DFT results

Compound & Functional & Remark & Result \\
\hline
gas-phase dissociative ionization e⁻ + SiH3(OSiMe3) → SiH2(OSiMe3) + H⁺ + 2 e⁻ & CCSD(T)//ωB97X-D3(BJ) & not checked against measurements & thermochemical threshold energy at 0 K 17.55 eV \\
CoH on the Al/Co-terminated (110) surface of CoAl & rev-vdW-DF2 & this method missed its lab check & formation energy (against Co(s) and H2(g)) 0.62 eV \\